Calculated properties

[rev-vdW-DF2] CH3CHC(O)CHCHCHC adsorbed on Rh(111): shortest bond from adsorbate C to surface Rh = 1.96 Å, shortest bond from adsorbate O to surface Rh = 2.09 Å, longest C-C bond length within the adsorbate = 1.51 Å, C-O bond length within the adsorbate = 1.31 Å